Computed values

Formula; Symmetry; Case; Method; Remark; Result
LaGaSe2; Pmc21; -; PET-OMat-S (machine-learned potential); -; formation energy -1.40 eV/atom
ZrY₅Sb₆; #12; -; HSEsol; -; near-Fermi-level density of states (DOS, window half-width ≈ 0.4 eV) 0.217 states/eV per atom
PtCo₄Ti; #216; neutral platinum monovacancy (V_Pt), 24-atom simulation cell; PBEsol+DMFT; -; "largest persistent d-electron local moment in the paramagnet 0.698 μB; largest unscreened (instantaneous) d-shell local moment 1.611 μB"
ZnPtSr(112̄0) slab; #187; film 4.3 angstroms in thickness; HSE12s+SOC; doubtful; near-Fermi-level density of states (DOS, window half-width ≈ 0.2 eV) 0.327 states/eV per atom
Au₃BaGe; #12; arsenic-on-germanium substitution (As_Ge), site fraction 1/6; HSE06; -; near-Fermi-level density of states (DOS, window half-width ≈ 0.4 eV) 0.348 states/eV per atom
Sn₄Pd₅Ag₃Zr₄; #215; -; optB88-vdW; doubtful: it includes the strain energy of another functional's geometry; ZrPd₂Sn–ZrAg₂Sn mixing energy (Fm3̄m endmembers as reference) -23.78 meV atom⁻¹
Zn₅CdTe₆; #146; neutral tellurium monovacancy (V_Te) (site 3 of 4), 24-atom simulation cell, with respect to the elemental phases; r²SCAN-L; doubtful: it includes the strain energy of another functional's geometry; formation enthalpy 3.10 eV
Ga₄Ca(0 1 0) slab; #12; film 9.1 angstroms in thickness; PET-OMat-S (machine-learned potential); doubtful; γ_surf 0.79 J/m2
CoSrSi; #129; neutral silicon on the cobalt site (Si_Co), 24-atom simulation cell; HSE06; -; near-Fermi-level density of states (DOS, window half-width ≈ 0.4 eV) 0.351 states/eV per atom
A15 AuTi₃; -; cobalt-on-gold substitution (Co_Au), 25% Co-doped; rMS-RPBEl; -; near-Fermi-level density of states (DOS, window half-width ≈ 0.4 eV) 1.156 states/eV per atom
Ti2MnTe6; -; neutral Ti vacancy in a sheet, 27-atom cell; PBEsol; -; WF 4.93 eV
AmI2; P21/c; -; HSE06; -; calculated VBM–CBM gap 2.13 eV
Sc3CoIn2; P4/mmm; neutral In-on-Co antisite, 24-atom cell; PBEsol; -; "near-Fermi-level density of states (DOS, window half-width ≈ 0.4 eV) 0.729 states/eV per atom; spin polarization P close to the Fermi level -5.40 %; total magnetic moment per cell 0.194 μB; largest local magnetic moment (spin contribution) 0.765 μB"
AlGa3S4I4; Cm; -; HSE06+D3(BJ); -; bulk elastic modulus 22 GPa
AlGaAs₂; #156; tin-on-aluminum substitution (Sn_Al) (site 3 of 3), site fraction 1/9; r²SCAN; doubtful; "total magnetic moment per cell 0.375 μB; largest local magnetic moment (spin contribution) 0.061 μB"
Zr₂S(112̄0) slab; #164; film 3.5 angstroms in thickness; HISS; -; near-Fermi-level density of states (DOS, window half-width ≈ 0.2 eV) 0.976 states/eV per atom
Bi₂TlCl₇; #2; neutral chlorine monovacancy (V_Cl) (site 2 of 7), 40-atom simulation cell, with respect to the elemental phases; HSE06; doubtful: it includes the strain energy of another functional's geometry; formation enthalpy 2.49 eV
BaAu2P4; Fddd; (100) surface, 8.2 Å film; r²SCAN; doubtful: it includes the strain energy of another functional's geometry; γ_surf 0.98 J/m2
SnZrSe₄; #82; iodine-on-selenium substitution (I_Se), site fraction 1/20; r²SCAN; -; "cell length a 6.052 Å; unit-cell parameter c 11.10 Å; average nearest-neighbor distance at the 2-coordinate dopant site 2.901 Å; relative variation of the volume per atom 2.679 %"
BiNa₂Cs; #59; -; vdW-DF3-opt2; -; calculated occupied-unoccupied gap 0.000 eV
CoIrLa₆(101̄0) slab; #148; film 5.9 angstroms in thickness; r²SCAN; -; "average nearest-neighbor distance 2.724 Å; vertical distance between the film's topmost and bottommost nuclei 3.879 Å; shortest nearest-neighbor distance 2.545 Å"
Sn₄GaMg₃Sr₂; #115; neutral strontium on the magnesium site (Sr_Mg) (5-fold site), 30-atom simulation cell, with respect to the elemental phases; HSE06; doubtful: it includes the strain energy of another functional's geometry; formation enthalpy 0.66 eV
Sn₄In₂CuAu; #156; neutral indium on the copper site (In_Cu), 32-atom simulation cell, with respect to the elemental phases; PBEsol; doubtful: the cell, or its vacuum, may be too small for this result; formation enthalpy 0.31 eV
L21 AlCo₂Mn; -; lead-on-manganese substitution (Pb_Mn), 12.5% Pb-doped; PBEsol; -; "near-Fermi-level density of states (DOS, window half-width ≈ 0.4 eV) 0.639 states/eV per atom; spin polarization P close to the Fermi level 61.40 %; total magnetic moment per cell 29.05 μB; largest local magnetic moment (spin contribution) 2.761 μB"